* C15 CaIr2 [Fd-3m]: PBEsol density of states within about 0.2 eV of the Fermi level 0.975 states/eV per atom
* orthorhombic PtPd2Fe [No. 69], ferromagnetic: PBE volume 15 Å³/atom